Computed values

formula  symmetry  case  functional  result
Sr₂CeNb₂N₆ (strontium cerium niobium nitride)  I4/mmm, #139  -  DFT (r2SCAN)  mass per unit volume 5.92 g/cm^3; energy above the lowest-energy combination of other phases -80 meV/atom; E_coh per atom 5.92 eV per atom
ScHfN  P3m1  -  DFT (r2SCAN)  compression modulus 139 GPa
Cu2B2Se3S  C2  -  DFT (r2SCAN)  ΔEf -0.24 eV per atom
tetragonal Nb₃Si  -  (1 2 0) surface plane  r2SCAN+rVV10  specific surface energy 2.74 J/m2
α-GeS  -  neutral Ge monovacancy (V_Ge), Ge-rich limit  r2SCAN+rVV10  E_f 1.52 eV
PrSbO₄  P2₁/c, #14  -  r2SCAN+rVV10  ΔEf -2.60 eV per atom
Na₆Sn₂Se₇ (sodium tin selenide)  C2/c, #15  -  r2SCAN+rVV10  magnetic moment 0.00 Bohr magnetons per atom
BaGe7P12  R-3  -  r2SCAN+rVV10  modulus of rigidity (G) 22 GPa; Young modulus 54 GPa
RbBaPS4  Pnma  -  DFT (r2SCAN)  cell volume per atom 28.6 Å3/atom
CoPt3Si8  Pm-3m  -  DFT (r2SCAN)  calculated bandgap 0.00 eV
GaHf₆N₄ (gallium hafnium nitride)  Cmcm, #63  -  DFT (r2SCAN)  calculated bandgap 0.00 eV
BaReN₃ (barium rhenium nitride)  C2/c, #15  (0 1 0) surface plane  DFT (r2SCAN)  specific surface energy 0.52 J/m2